First-principles data

| Compound | Space group | Method | Remark | Electron band mass [m_e] |
|---|---|---|---|---|
| ordered Mg0.5Hg0.25Zn0.25Te0.25S0.75 | Cm | PBEsol+U | - | 0.16 |
| Pb3CdSnS5 | R3m | r2SCAN+rVV10 | doubtful | 0.27 |
| Mg2HgSSe2 | P3m1 | WC | - | 0.09 |
| KSrHgAs | F-43m | HLE16 | - | 0.28 |
| AgIn3P2Se2 | P-4m2 | r2SCAN | - | 0.06 |
| NaRbSeO4 | I-4 | r2SCAN | - | 0.62 |
| Ba2LuPO6 | Fm-3m | r2SCAN | - | 0.42 |
| AlPOTe3 | P1 | mBEEF | - | 0.75 |
| HgBeZn2S2Se2 | P2 | LDA | - | 0.13 |
| Ag2CaSnCl6 | R3 | HSE06 | doubtful | 4.27 |
| Sr2NaO2Br | R-3m | PBEsol | - | 0.52 |
| GaAl3N3P | Amm2 | HSE06 | - | 0.27 |
| AlGa5Te6 | Cm | rVV10 | - | 0.10 |
| Cs2AgRhF6 | Fm-3m | BLYP | - | 0.91 |
| RbLiCdSe2 | I-4m2 | r2SCAN | - | 0.21 |
| ordered PbGeSe0.5Te1.5 | R-3m | r2SCAN+rVV10 | doubtful | 0.11 |
| MgSc2GeN4 | I-42m | r2SCAN | - | 0.43 |
| ordered InSe0.5S2.5 | P1 | r2SCAN+D3(BJ) | - | 0.44 |
| Au3VS3Se | R3m | r2SCAN+SOC | doubtful | 1.86 |
| Na2TiTeO6 | R-3 | TASK | - | 0.54 |
| BaCaPI | R3m | GLLB-SC | - | 0.52 |
| AuScS2 | R-3m | SG4 | doubtful | 0.38 |
| VGaF3 | Pm-3m | r2SCAN | - | 0.50 |
| Al5N2P3 | R3m | HSEsol | - | 0.21 |